Cu2ZrF10 (P-6m2) was studied in DFT-r2SCAN, where its net magnetization after relaxing the spin orientations equals 0.00 T and its energy of the FM state above the lowest magnetic order (collinear or noncollinear) equals 161 meV per magnetic atom.